Computed values

We ran HSE06 hybrid DFT on Cl on O's site in monoclinic ZrO2 in P21/c (charge 0, spin 1/2, on the O site with 3 Zr at a mean 2.09 Å, about C1 symmetry, nucleus: Zr with 6 O at 2.10 to 2.27 Å and 1 Cl at 2.44 Å, with the most spin) (remark: hardly checked against measurements for such a metal; much of the isotropic part may be the PAW potential's error; the isotropic part is numerically unsure by about 3 MHz; the orbital term is left out, and may be large; the isotropic part lacks core polarization) and found that its A(⁹¹Zr) principal value (smallest in magnitude) is 38.9 MHz, its A(⁹¹Zr) principal value (middle in magnitude) is 60.4 MHz and its A(⁹¹Zr) principal value (largest in magnitude) is 80.8 MHz.